zincblende SiGe, Hg substituting for Si, an ordered alloy, charge 0, spin 1, about C3v symmetry, nucleus: Ge with 3 Si at 2.37 Å and 1 Hg at 2.49 Å, 4.23 Å from the atom with the most spin by DFT-HSE06 (remark: the ground state is unsure; the isotropic part lacks core polarization) -> ⁷³Ge A-tensor principal component with the smallest absolute value 6.01 MHz, intermediate-magnitude principal value of the ⁷³Ge hyperfine tensor 6.01 MHz, principal component of A(⁷³Ge) with the largest absolute value 7.48 MHz
2H-AlN, Al monovacancy next to Ge substituting for Al, charge -1, spin 1/2, about Cs symmetry, nucleus: Ge with 4 N at 1.79 to 1.91 Å, part of the defect, 4.9 Å from the atom with the most spin by DFT-HSE06 (remark: the isotropic part lacks core polarization) -> ⁷³Ge A-tensor principal component with the smallest absolute value 0.01 MHz, intermediate-magnitude principal value of the ⁷³Ge hyperfine tensor 0.03 MHz, principal component of A(⁷³Ge) with the largest absolute value -0.15 MHz
cubic Y2O3 [Ia-3], Al on Y's site next to Ge on Y's site, charge 0, spin 1/2, on the Y site with 6 O at a mean 2.28 Å and the Y site with 6 O at a mean 2.28 Å, about C1 symmetry, nucleus: Ge with 3 O at 1.82 to 1.89 Å, part of the defect and with the most spin by DFT-HSE06 (remark: this charge is never the stable one; the isotropic part lacks core polarization) -> ⁷³Ge A-tensor principal component with the smallest absolute value -791 MHz, intermediate-magnitude principal value of the ⁷³Ge hyperfine tensor -791 MHz, principal component of A(⁷³Ge) with the largest absolute value -842 MHz
α-quartz SiO2 [P3_221, no. 154], Cu interstitial defect next to Ge substituting for Si, charge 0, spin 1/2, about C1 symmetry, nucleus: Ge with 4 O at 1.76 to 2.09 Å and 1 Cu at 2.33 Å, part of the defect, 2.33 Å from the atom with the most spin by DFT-HSE06 (remark: this charge is never the stable one; the isotropic part lacks core polarization) -> ⁷³Ge A-tensor principal component with the smallest absolute value -428 MHz, intermediate-magnitude principal value of the ⁷³Ge hyperfine tensor -430 MHz, principal component of A(⁷³Ge) with the largest absolute value -460 MHz